Mo(CO)6 on the fully Si–Cl terminated Si(111) surface, undissociated, 0.87 molecules/nm² / r2SCAN+rVV10 / shortest non-bonded adsorbate O to surface Cl distance 3.32 Å